DFT results

HfMoSn₃Se₁₀ [Cm, no. 8]
functional: rVV10
formation energy: -0.5 eV atom⁻¹

CaYPt₂ [P4/mmm, no. 123], neutral missing Pt atom, 32-atom cell, μ_i = μ_i(pure element)
functional: BEEF-vdW
remark: doubtful: it includes the strain energy of another functional's geometry
E_form: 2.0 eV